Calculated properties

| Compound | Symmetry | Case | Functional | Remark | Theoretical energy gap [eV] |
|---|---|---|---|---|---|
| AuF2 | Cmce | sheet, 2 layers | rVV10 | - | 0.00 |
| TiMo2NbC4 (010) | C2/m | 6.1 Å film | r2SCAN+SOC | - | 0.00 |
| YWN3 | C2/c | - | DFT-PBEsol | - | 2.38 |
| Sr4IrAu | P4/mmm | - | optPBE-vdW | - | 0.00 |
| CoPTe (100) | Pmn21 | 7.2 Å film | DFT-HSE06 | doubtful | 0.36 |
| CaMg2PAs | P3m1 | - | PBEsol+D3(BJ) | - | 1.27 |
| Sc3Rh4Cu (10-10) | R-3m | 6.4 Å film | DFT-HSE06 | - | 0.00 |
| YScCu2 (110) | P4/mmm | 7.0 Å film | HISS | - | 0.00 |
| Ta2Ru5As (100) | Pbam | 8.1 Å film | DFT-r2SCAN | - | 0.00 |
| Sb6Se6Te2S | Cm | - | evGW@r2SCAN | - | 0.46 |
| Sc4Te4Se | C2/m | - | HISS | - | 0.00 |
| W7Mo5 (100) | C2/m | 6.7 Å film | HSE12s | - | 0.00 |